Simulation summary

With ωB97M-V/SMD//B3LYP-D4 with no outer waters, we obtain for [Zr(H3SiO4)(OH)3(H2O)2] in water (distorted octahedral, singlet, ligand bound by 1 O, protonated at O ×3; ligand, in any protonation state: silicate) a WBI(Zr–O_ligand) of 0.65, a lowest Wiberg index between zirconium and a hydroxo ligand of 0.74, a maximum zirconium–hydroxide bond order (Wiberg) of 0.86, a lowest Zr–OH2 Wiberg bond index of 0.26 and a max. WBI(Zr–OH2) of 0.28.